DFT results

Calculations on trihafnium tetranitride in C2/m with PBEsol yield a Voigt–Reuss–Hill shear modulus of 131.4 GPa, a polycrystalline Young's modulus (Hill) of 327.1 GPa, a Voigt-Reuss-Hill Poisson ratio ν_VRH of 0.245, a speed of sound (longitudinal, polycrystalline) of 5.968 km/s and a polycrystalline transverse sound velocity of 3.469 km/s.
With SevenNet-0 (machine-learned potential), we obtain for Cs3SO4F in P-43m a Voigt–Reuss–Hill shear modulus of 10.48 GPa, a polycrystalline Young's modulus (Hill) of 27.40 GPa, an elastic stiffness c11 of 36.94 GPa, an elastic stiffness c12 of 16.98 GPa, an elastic stiffness c44 of 10.83 GPa and a Voigt-Reuss-Hill Poisson ratio ν_VRH of 0.307.
With PBEsol, we obtain for KRb3SeTe in R3m a Voigt–Reuss–Hill shear modulus of 6.01 GPa, a polycrystalline Young's modulus (Hill) of 15.81 GPa, a highest Γ-point phonon frequency of the simulation cell of 110.8 cm⁻¹, an E_mix (ref. Rb4SeTe and K4SeTe, both R-3m) of 8.817 meV atom⁻¹, a Voigt-Reuss-Hill Poisson ratio ν_VRH of 0.315 and a speed of sound (longitudinal, polycrystalline) of 2.676 km/s.
Calculations on Cd3HgZn2Se6 in Cm with PBEsol yield a Voigt–Reuss–Hill shear modulus of 17.88 GPa, a polycrystalline Young's modulus (Hill) of 48.36 GPa, a highest Γ-point phonon frequency of the simulation cell of 217.3 cm⁻¹, an E_mix (ref. Hg2ZnSe3 and Cd2ZnSe3, both P3m1) of 1.336 meV atom⁻¹, a Voigt-Reuss-Hill Poisson ratio ν_VRH of 0.353 and a speed of sound (longitudinal, polycrystalline) of 3.611 km/s.
With PBEsol, we obtain for TiPtSi in F-43m a Voigt–Reuss–Hill shear modulus of 73.90 GPa, a polycrystalline Young's modulus (Hill) of 195.1 GPa, an energy relative to the Pnma phase of 91.35 meV atom⁻¹, a Voigt-Reuss-Hill Poisson ratio ν_VRH of 0.320 and a speed of sound (longitudinal, polycrystalline) of 5.554 km/s.
With PET-OMAD-S+D3(BJ) (machine-learned potential), we obtain for CdTiTeO6 in P312 a Voigt–Reuss–Hill shear modulus of 49.01 GPa, a polycrystalline Young's modulus (Hill) of 130.1 GPa, an elastic stiffness c11 of 252.8 GPa, an elastic stiffness c12 of 132.4 GPa, an elastic stiffness c13 of 78.12 GPa and an elastic stiffness c33 of 133.7 GPa.
Calculations on Ta3MoSi2C2 in P3m1 with MACE-MPA-0 (machine-learned potential) yield a Voigt–Reuss–Hill shear modulus of 112.8 GPa, a polycrystalline Young's modulus (Hill) of 289.7 GPa, an elastic stiffness c11 of 349.4 GPa, an elastic stiffness c12 of 139.2 GPa, an elastic stiffness c13 of 178.9 GPa and an elastic stiffness c33 of 328.6 GPa.
Calculations on ordered MgSe0.4Te0.6 in I-4m2 with PET-OMAD-S (machine-learned potential) yield a Voigt–Reuss–Hill shear modulus of 11.74 GPa, a polycrystalline Young's modulus (Hill) of 31.98 GPa, an elastic stiffness c11 of 59.09 GPa, an elastic stiffness c12 of 24.94 GPa, an elastic stiffness c13 of 34.25 GPa and an elastic stiffness c33 of 43.51 GPa.
With MACE-MPA-0+D3(BJ) (machine-learned potential), we obtain for Cs2NaTaSe4 in I-42m a Voigt–Reuss–Hill shear modulus of 8.36 GPa, a polycrystalline Young's modulus (Hill) of 21.93 GPa, an elastic stiffness c11 of 41.42 GPa, an elastic stiffness c12 of 9.56 GPa, an elastic stiffness c13 of 6.48 GPa and an elastic stiffness c33 of 46.15 GPa.
With PBEsol, we obtain for Sr4P2ClBr in P2/m a Voigt–Reuss–Hill shear modulus of 20.49 GPa, a polycrystalline Young's modulus (Hill) of 51.03 GPa, a Voigt-Reuss-Hill Poisson ratio ν_VRH of 0.245, a speed of sound (longitudinal, polycrystalline) of 4.067 km/s and a polycrystalline transverse sound velocity of 2.363 km/s.
With PET-OMat-S (machine-learned potential), we obtain for Ni2PdInSn2 in Imma a Voigt–Reuss–Hill shear modulus of 40.62 GPa, a polycrystalline Young's modulus (Hill) of 108.2 GPa, a highest Γ-point phonon frequency of the simulation cell of 235.3 cm⁻¹, an E_mix (ref. Ni3InSn2 and Pd3InSn2, both P6/mmm) of 25.31 meV atom⁻¹, a Voigt-Reuss-Hill Poisson ratio ν_VRH of 0.333 and a speed of sound (longitudinal, polycrystalline) of 4.361 km/s.
Calculations on zinc carbodiimide in R-3m with PET-MAD-S 1.6 (machine-learned potential) yield a Voigt–Reuss–Hill shear modulus of 37.21 GPa, a polycrystalline Young's modulus (Hill) of 101.1 GPa, an elastic stiffness c11 of 150.6 GPa, an elastic stiffness c12 of 71.15 GPa, an elastic stiffness c13 of 84.89 GPa and an elastic stiffness c33 of 382.3 GPa.
Calculations on In3Al3P5Bi in P3m1 with PET-MAD-S 1.6 (machine-learned potential) yield a Voigt–Reuss–Hill shear modulus of 28.79 GPa, a polycrystalline Young's modulus (Hill) of 75.27 GPa, an elastic stiffness c11 of 105.8 GPa, an elastic stiffness c12 of 45.41 GPa, an elastic stiffness c13 of 40.24 GPa and an elastic stiffness c33 of 123.0 GPa.
Calculations on Zr3MoCu2 in P4/mmm with PET-OMat-S (machine-learned potential) yield a Voigt–Reuss–Hill shear modulus of 33.37 GPa, a polycrystalline Young's modulus (Hill) of 91.48 GPa, an elastic stiffness c11 of 172.5 GPa, an elastic stiffness c12 of 100.9 GPa, an elastic stiffness c13 of 95.62 GPa and an elastic stiffness c33 of 140.5 GPa.
With PBEsol, we obtain for InAl4As4Bi in R3m a Voigt–Reuss–Hill shear modulus of 30.43 GPa, a polycrystalline Young's modulus (Hill) of 78.09 GPa, an elastic stiffness c11 of 105.1 GPa, an elastic stiffness c12 of 40.64 GPa, an elastic stiffness c13 of 33.03 GPa and an elastic stiffness c33 of 116.7 GPa.
With PBEsol, we obtain for MgIn2GeN4 in Pm a Voigt–Reuss–Hill shear modulus of 60.88 GPa, a polycrystalline Young's modulus (Hill) of 159.1 GPa, a Voigt-Reuss-Hill Poisson ratio ν_VRH of 0.307, a speed of sound (longitudinal, polycrystalline) of 6.134 km/s and a polycrystalline transverse sound velocity of 3.238 km/s.